1. tetragonal WO$_3$ [No. 130], +2.4% isotropic strain within the (001) plane: WC (remark: doubtful) harmonic average of the effective mass of holes over crystal directions 1.508 mₑ
2. hexagonal WPBr [No. 187]: optB88-vdW near-Fermi-level density of states (DOS, window half-width ≈ 0.2 eV) 0.834 states/eV per atom